Computed values

[transition-state theory on optB88-vdW//r2SCAN+rVV10 (no better than guessing on published processes)] bare Mo(110) versus aminated monoclinic HfO2(001), with 3.8 bridging NH2 and 3.8 bridging OH per nm², initial uptake of MoO2Cl2 with no inhibitor, 10 Pa precursor partial pressure (remark: r2SCAN+rVV10 missed its lab check on sticking probabilities; first steps on ideal surfaces, not a film's selectivity; the slab has a lower form; this approach missed its lab check on selectivity; uptake on Mo(110) may be too high; uptake on nitrided HfO2 may be too high): log10 of the uptake rate on Mo(110) over that on nitrided HfO2 (250 °C) = 0.1, log10 of the uptake rate on Mo(110) over that on nitrided HfO2 (400 °C) = 0.6